Relaxed structures from a DFT study of the P vacancy at the In core of the 90° Shockley partial in InP (F-43m)

They can include metastable forms and reference structures, such as a clean host or a free molecule. Learned potentials proposed many of the starting structures, and made any amorphous part.

The defect in the dipole's cell (In288P287, charge +1), relaxed in r2SCAN:
575
Lattice="20.4103 -20.5032 0.021 22.9027 20.5032 -0.0398 0 0 16.707" pbc="T T T"
P 11.417 -10.662 0.022
P 18.675 -10.669 0.008
In 13.834 -9.77 0.017
In 21.093 -9.821 0.005
P 21.135 -7.26 0.01
P 28.302 -7.269 0.006
P 13.873 -7.182 0.007
In 8.937 -6.382 0.007
In 16.324 -6.366 0.025
In 23.547 -6.4 0.006
In 30.7 -6.428 0.027
P 30.779 -3.861 0.014
P 37.692 -3.92 0.001
P 16.448 -3.804 0.044
P 23.69 -3.839 0.005
In 18.908 -2.965 0.025
In 26.098 -2.963 -0.003
P 3.551 -0.434 0.049
In 21.702 0.444 0.02
P 36.883 2.943 -0.007
P 22.055 2.989 0.006
P 15.022 3.151 -0.01
In 17.403 3.931 0.006
In 24.477 3.863 -0.002
P 24.592 6.419 0.001
P 31.884 6.362 0.04
P 17.447 6.467 0.01
In 19.84 7.296 0.002
In 27.014 7.262 0.004
In 34.308 7.254 -0.006
P 12.649 9.802 -0.011
P 19.841 9.844 0.008
P 27.047 9.824 -0.004
In 15.043 10.638 0.037
In 22.236 10.701 -0.007
In 29.466 10.677 0.007
P 29.43 13.241 -0.02
P 22.178 13.258 -0.015
In 17.391 14.035 -0.001
In 24.581 14.109 -0.025
In 19.638 17.502 -0.032
P 19.266 -0.423 0.075
In 31.867 3.782 0.115
P 15.005 13.185 0.092
In 14.731 0.627 0.16
In 33.182 -3.081 0.291
In 12.076 0.868 0.786
P 33.934 -0.609 0.902
P 36.008 -0.621 1.741
P 12.69 -3.598 2
P 30.047 -0.497 2.011
In 25.374 0.445 1.998
In 40.858 0.456 2.035
P 11.433 3.018 2
In 6.796 3.86 2.05
In 9.069 7.278 2.034
In 23.224 17.518 2.046
P 22.856 20.066 2.039
P 17.632 -17.498 2.086
In 20.044 -16.643 2.09
P 19.917 -14.089 2.091
P 27.098 -14.091 2.075
In 15.03 -13.257 2.098
In 22.325 -13.239 2.089
P 15.035 -10.673 2.098
P 22.288 -10.682 2.09
P 29.452 -10.685 2.081
In 31.858 -9.892 2.091
In 10.213 -9.771 2.114
In 17.465 -9.817 2.099
In 24.689 -9.824 2.091
P 31.842 -7.355 2.097
P 24.72 -7.269 2.092
P 10.221 -7.177 2.099
P 17.515 -7.248 2.11
In 19.946 -6.401 2.1
In 27.12 -6.425 2.09
In 12.646 -6.254 2.065
P 27.224 -3.866 2.083
P 5.199 -3.826 2.093
P 20.093 -3.84 2.108
In 36.513 -3.134 2.104
In 22.52 -2.969 2.09
In 29.619 -3.038 2.099
In 7.604 -2.918 2.08
In 15.262 -2.86 2.115
P 22.929 -0.428 2.071
In 4.807 0.429 2.121
P 4.418 2.974 2.065
P 18.479 2.989 2.108
P 25.703 2.992 2.07
In 35.547 3.724 2.08
In 28.159 3.823 2.077
In 20.882 3.852 2.1
In 13.797 3.954 2.074
P 35.509 6.323 2.069
P 20.995 6.41 2.095
P 28.24 6.391 2.085
P 13.84 6.485 2.081
In 30.674 7.236 2.133
In 16.247 7.274 2.102
In 23.397 7.278 2.09
P 16.244 9.819 2.121
P 23.429 9.838 2.085
P 30.703 9.819 2.096
In 18.635 10.671 2.099
In 25.838 10.693 2.082
P 18.583 13.224 2.098
P 25.799 13.256 2.069
In 20.969 14.094 2.078
In 28.211 14.117 2.065
P 20.837 16.65 2.057
In 34.223 -6.532 2.227
P 7.279 -0.38 2.216
In 18.109 0.445 2.194
P 15.651 -0.346 2.324
P 33.035 2.887 2.253
P 34.164 -3.993 2.413
In 32.35 0.419 2.652
In 28.824 0.429 4.042
In 37.089 0.434 3.991
P 26.437 -0.44 4.136
P 39.571 -0.428 4.052
In 1.156 0.44 4.143
P 7.949 2.998 4.135
P 36.854 2.978 4.149
In 39.294 3.847 4.128
In 10.287 3.933 4.142
P 10.277 6.469 4.115
P 24.437 16.653 4.139
In 19.638 17.535 4.133
P 21.244 -17.514 4.174
In 23.646 -16.66 4.173
P 16.278 -14.095 4.179
P 23.515 -14.107 4.175
In 25.911 -13.257 4.17
In 18.701 -13.241 4.177
P 11.418 -10.677 4.196
P 18.677 -10.68 4.181
P 25.859 -10.705 4.176
In 28.254 -9.875 4.173
In 13.828 -9.76 4.174
In 21.093 -9.829 4.179
P 21.139 -7.27 4.182
P 28.248 -7.333 4.18
P 13.855 -7.163 4.159
In 30.659 -6.59 4.193
In 16.313 -6.356 4.192
In 23.546 -6.404 4.178
In 8.978 -6.335 4.195
P 30.638 -4.067 4.172
P 37.703 -3.894 4.206
P 16.429 -3.793 4.203
P 23.683 -3.848 4.176
P 8.92 -3.724 4.192
In 11.427 -3.201 4.175
In 3.936 -2.989 4.18
In 18.902 -2.963 4.193
In 26.089 -2.987 4.169
P 3.567 -0.446 4.162
P 19.322 -0.429 4.243
In 21.762 0.439 4.179
P 29.354 2.948 4.188
P 14.909 3.006 4.151
P 22.076 2.988 4.176
In 17.302 3.849 4.191
In 24.496 3.854 4.162
P 17.404 6.406 4.192
P 24.607 6.416 4.17
P 31.878 6.353 4.245
In 34.309 7.236 4.164
In 12.666 7.306 4.171
In 19.801 7.26 4.182
In 27.026 7.27 4.17
P 12.642 9.841 4.177
P 19.826 9.815 4.183
P 27.063 9.838 4.167
In 15.052 10.626 4.217
In 22.221 10.683 4.175
In 29.483 10.702 4.177
P 22.172 13.241 4.165
P 29.462 13.281 4.158
In 17.393 14.053 4.192
In 24.573 14.097 4.158
In 8.658 0.493 4.272
In 31.849 3.773 4.335
P 15.025 13.165 4.269
In 14.224 0.507 4.385
In 32.923 -3.12 4.493
P 32.248 -0.631 5.132
In 11.386 0.42 5.391
P 30.169 -0.629 5.954
P 36.122 -0.495 6.135
In 40.828 0.442 6.141
In 29.58 -3.124 6.245
P 7.152 -0.409 6.194
In 4.744 0.432 6.235
In 25.345 0.46 6.25
P 4.419 2.981 6.237
P 11.464 2.953 6.15
In 6.803 3.856 6.226
In 13.809 3.915 6.234
In 28.125 3.853 6.249
In 9.082 7.268 6.219
P 25.797 13.246 6.245
P 20.835 16.662 6.225
In 23.223 17.53 6.224
P 22.863 20.08 6.18
P 17.61 -17.508 6.258
In 20.031 -16.656 6.26
P 19.907 -14.098 6.267
P 27.105 -14.093 6.256
In 15.072 -13.214 6.267
In 22.317 -13.25 6.263
P 22.279 -10.691 6.269
P 29.455 -10.688 6.262
P 15.05 -10.644 6.257
In 31.854 -9.871 6.294
In 10.214 -9.781 6.287
In 17.479 -9.808 6.267
In 24.679 -9.832 6.26
P 24.706 -7.278 6.269
P 31.842 -7.331 6.305
P 10.223 -7.189 6.283
P 17.526 -7.246 6.264
In 27.108 -6.452 6.271
In 19.954 -6.4 6.269
In 12.661 -6.311 6.274
P 27.187 -3.898 6.269
P 5.191 -3.844 6.265
P 20.101 -3.845 6.27
P 12.73 -3.692 6.297
In 22.526 -2.974 6.267
In 36.504 -3.042 6.278
In 7.589 -2.921 6.304
In 15.264 -2.868 6.299
P 22.933 -0.434 6.263
In 18.079 0.444 6.307
P 18.48 2.985 6.271
P 25.685 3.003 6.26
In 20.886 3.847 6.261
In 35.64 3.848 6.279
P 20.998 6.407 6.266
P 28.229 6.413 6.266
P 35.558 6.409 6.255
P 13.835 6.456 6.254
In 16.237 7.265 6.283
In 23.401 7.271 6.258
In 30.661 7.261 6.311
P 16.242 9.812 6.304
P 23.43 9.831 6.26
P 30.696 9.835 6.273
In 18.636 10.66 6.272
In 25.84 10.684 6.257
P 18.593 13.211 6.27
In 20.971 14.103 6.25
In 28.208 14.104 6.251
In 34.233 -6.522 6.373
P 15.611 -0.336 6.394
P 33.22 2.945 6.433
P 34.187 -3.978 6.49
In 33.842 0.468 6.823
P 10.709 -0.406 7.879
In 29.121 0.437 8.196
In 37.362 0.41 8.167
P 21.239 -17.515 8.345
In 23.64 -16.659 8.341
P 23.522 -14.1 8.347
In 25.909 -13.213 8.327
P 25.878 -10.662 8.346
In 28.281 -9.825 8.348
P 13.89 -7.219 8.336
P 16.469 -3.826 8.349
In 11.258 -2.868 8.297
P 3.6 -0.426 8.348
P 19.343 -0.439 8.343
P 26.633 -0.432 8.264
P 39.75 -0.444 8.272
In 1.156 0.435 8.322
In 8.312 0.411 8.294
In 21.753 0.445 8.334
P 36.882 2.943 8.346
P 7.955 2.972 8.309
P 29.389 2.978 8.316
P 15.005 3.128 8.334
In 10.321 3.855 8.252
In 24.487 3.868 8.347
In 39.297 3.861 8.321
P 10.273 6.411 8.289
In 34.307 7.249 8.349
In 12.655 7.269 8.342
P 12.647 9.807 8.349
In 22.237 10.703 8.349
P 29.44 13.249 8.341
P 22.183 13.261 8.341
In 24.586 14.113 8.335
P 24.455 16.67 8.314
In 19.638 17.503 8.321
P 16.281 -14.082 8.36
In 18.704 -13.232 8.358
P 11.417 -10.669 8.38
P 18.674 -10.67 8.36
In 13.84 -9.796 8.354
In 21.091 -9.82 8.357
P 21.134 -7.259 8.364
P 28.302 -7.269 8.361
In 8.949 -6.37 8.376
In 16.333 -6.382 8.354
In 23.545 -6.398 8.359
In 30.699 -6.427 8.382
P 30.777 -3.861 8.369
P 37.692 -3.919 8.355
P 8.858 -3.813 8.375
P 23.69 -3.837 8.358
In 3.96 -2.972 8.36
In 18.921 -2.972 8.36
In 26.097 -2.96 8.35
P 22.07 2.993 8.352
In 17.378 3.918 8.361
P 24.598 6.423 8.353
P 31.883 6.36 8.395
P 17.447 6.459 8.367
In 19.838 7.295 8.357
In 27.018 7.267 8.357
P 19.843 9.845 8.362
P 27.051 9.829 8.35
In 15.042 10.639 8.393
In 29.469 10.684 8.363
P 15.004 13.186 8.447
In 17.39 14.036 8.353
In 31.866 3.78 8.469
In 33.181 -3.081 8.646
In 14.598 0.607 8.566
P 33.931 -0.609 9.258
In 12.101 0.587 9.773
P 36.005 -0.62 10.096
P 12.753 -3.719 10.291
P 17.634 -17.495 10.437
In 20.047 -16.641 10.435
P 19.918 -14.086 10.443
P 27.092 -14.06 10.408
In 22.327 -13.237 10.435
P 22.286 -10.68 10.443
P 29.455 -10.693 10.428
In 31.857 -9.889 10.449
In 24.688 -9.824 10.438
P 24.717 -7.267 10.446
In 27.117 -6.423 10.444
In 12.666 -6.295 10.393
P 27.219 -3.863 10.439
In 22.518 -2.965 10.443
In 15.277 -2.916 10.425
P 30.038 -0.494 10.368
P 22.941 -0.425 10.415
In 4.819 0.435 10.432
In 25.383 0.447 10.35
In 40.865 0.459 10.377
P 4.407 2.978 10.409
P 11.436 3.017 10.362
P 18.51 2.993 10.446
P 25.708 2.994 10.422
In 35.547 3.723 10.434
In 28.162 3.826 10.431
In 6.767 3.901 10.361
In 13.789 3.947 10.399
In 20.903 3.863 10.445
P 35.51 6.321 10.424
P 21.008 6.419 10.446
P 28.242 6.394 10.439
P 13.844 6.481 10.442
In 9.079 7.264 10.369
In 23.407 7.287 10.443
P 23.437 9.846 10.439
In 25.846 10.703 10.437
P 25.811 13.265 10.425
In 20.97 14.096 10.431
In 28.225 14.131 10.431
P 20.837 16.652 10.41
In 23.223 17.521 10.399
P 22.867 20.07 10.364
In 15.031 -13.259 10.452
P 15.034 -10.676 10.45
In 10.212 -9.765 10.472
In 17.463 -9.817 10.451
P 31.842 -7.353 10.453
P 10.23 -7.178 10.459
P 17.511 -7.248 10.458
In 19.941 -6.399 10.453
P 5.224 -3.811 10.456
P 20.09 -3.838 10.458
In 36.511 -3.133 10.458
In 29.616 -3.037 10.454
In 7.645 -2.913 10.49
P 7.285 -0.369 10.499
P 15.927 -0.437 10.496
In 18.295 0.438 10.476
In 30.675 7.239 10.488
In 16.247 7.275 10.453
P 16.245 9.819 10.475
P 30.704 9.822 10.451
In 18.636 10.672 10.452
P 18.584 13.225 10.451
In 34.222 -6.531 10.581
P 33.033 2.886 10.607
P 34.163 -3.992 10.768
In 32.345 0.418 11.007
P 12.336 -0.435 12.166
In 37.095 0.436 12.343
In 11.639 -2.887 12.45
P 39.58 -0.425 12.399
In 28.815 0.429 12.403
P 21.235 -17.513 12.524
In 23.634 -16.656 12.519
P 16.279 -14.089 12.537
P 23.512 -14.103 12.524
In 18.702 -13.236 12.532
In 25.906 -13.248 12.514
P 11.42 -10.679 12.55
P 18.673 -10.673 12.539
P 25.856 -10.698 12.526
In 28.254 -9.876 12.518
In 13.831 -9.763 12.531
In 21.091 -9.824 12.534
P 21.131 -7.263 12.541
P 28.248 -7.334 12.531
P 13.857 -7.177 12.514
In 30.657 -6.587 12.547
In 16.309 -6.362 12.546
In 23.541 -6.403 12.534
In 9.024 -6.239 12.546
P 30.637 -4.064 12.525
P 23.674 -3.843 12.535
P 9.066 -3.631 12.546
In 3.934 -2.985 12.528
In 18.899 -2.961 12.545
In 26.082 -2.984 12.525
P 3.553 -0.441 12.474
P 26.425 -0.436 12.5
In 1.145 0.44 12.478
In 14.715 0.422 12.548
In 21.807 0.443 12.541
P 29.352 2.948 12.544
P 14.927 2.986 12.478
P 22.09 2.994 12.527
P 36.858 2.979 12.502
P 7.879 3.124 12.481
In 17.318 3.843 12.524
In 10.279 3.937 12.457
In 24.507 3.862 12.516
In 39.298 3.851 12.481
P 17.41 6.4 12.54
P 24.617 6.424 12.524
P 10.267 6.477 12.47
In 34.309 7.236 12.518
In 12.659 7.298 12.525
In 19.806 7.259 12.532
In 27.035 7.283 12.523
P 12.642 9.836 12.533
P 19.827 9.814 12.535
P 27.079 9.853 12.52
In 22.222 10.684 12.527
In 29.499 10.732 12.529
P 22.173 13.242 12.518
P 29.506 13.315 12.511
In 17.393 14.054 12.544
In 24.573 14.099 12.51
P 24.435 16.655 12.491
In 19.637 17.536 12.485
P 37.703 -3.893 12.559
P 16.428 -3.799 12.554
P 19.383 -0.433 12.596
P 31.878 6.353 12.599
In 15.05 10.626 12.57
P 15.025 13.164 12.622
In 8.312 0.605 12.655
In 31.848 3.773 12.69
In 32.922 -3.118 12.847
P 32.247 -0.629 13.486
In 10.8 0.588 13.877
P 30.168 -0.629 14.309
P 36.127 -0.493 14.487
In 40.831 0.443 14.493
P 11.437 3.012 14.537
P 22.866 20.083 14.53
P 17.609 -17.507 14.613
In 20.03 -16.655 14.615
P 19.909 -14.097 14.622
P 27.084 -14.059 14.621
In 15.072 -13.204 14.627
In 22.32 -13.25 14.618
P 22.28 -10.691 14.623
P 29.452 -10.678 14.614
P 15.046 -10.631 14.626
In 31.854 -9.869 14.644
In 10.213 -9.77 14.634
In 17.477 -9.797 14.628
In 24.682 -9.836 14.618
P 24.706 -7.281 14.623
P 10.227 -7.181 14.629
P 17.515 -7.232 14.634
In 27.108 -6.454 14.623
In 19.946 -6.392 14.631
In 12.663 -6.298 14.622
P 27.186 -3.899 14.621
P 5.195 -3.845 14.608
P 20.086 -3.833 14.636
P 12.742 -3.713 14.638
In 29.578 -3.124 14.599
In 22.516 -2.969 14.628
In 36.505 -3.041 14.631
In 7.601 -2.92 14.593
P 6.971 -0.432 14.594
In 4.605 0.428 14.613
In 25.333 0.46 14.622
P 4.38 2.985 14.597
P 18.489 2.99 14.618
P 25.681 3.004 14.619
In 20.896 3.85 14.611
In 35.643 3.85 14.632
In 6.747 3.9 14.593
In 13.823 3.868 14.574
In 28.123 3.855 14.605
P 13.837 6.421 14.597
P 21.001 6.409 14.618
P 28.23 6.415 14.621
P 35.56 6.412 14.609
In 9.067 7.281 14.563
In 16.233 7.257 14.627
In 23.405 7.272 14.61
P 23.432 9.832 14.612
P 30.698 9.839 14.624
In 18.634 10.657 14.623
In 25.842 10.684 14.607
P 18.591 13.208 14.622
P 25.798 13.245 14.596
In 20.969 14.102 14.602
In 28.209 14.105 14.589
P 20.831 16.662 14.577
In 23.218 17.531 14.574
P 31.843 -7.33 14.657
In 34.234 -6.521 14.726
In 15.252 -2.92 14.666
P 15.708 -0.39 14.742
P 22.915 -0.428 14.657
In 18.16 0.444 14.662
In 30.661 7.264 14.663
P 16.24 9.805 14.655
P 34.189 -3.977 14.842
P 33.222 2.946 14.786
In 33.845 0.469 15.175
P 10.456 -0.501 16.222
In 37.366 0.41 16.521
In 11.245 -2.919 16.603
P 26.633 -0.434 16.624
P 39.756 -0.444 16.627
In 29.121 0.437 16.551
In 10.281 3.927 16.617
P 21.23 -17.516 16.707
In 23.629 -16.657 16.713
P 16.283 -14.081 16.715
P 23.519 -14.099 16.709
In 18.706 -13.231 16.713
In 25.906 -13.216 16.709
P 25.878 -10.665 16.709
In 28.279 -9.824 16.703
P 8.836 -3.826 16.699
In 3.95 -2.976 16.698
In 1.12 0.432 16.7
In 8.117 0.426 16.678
P 7.934 2.992 16.654
P 29.39 2.978 16.67
In 39.298 3.862 16.676
P 10.26 6.46 16.65
In 12.664 7.264 16.681
P 24.446 16.665 16.662
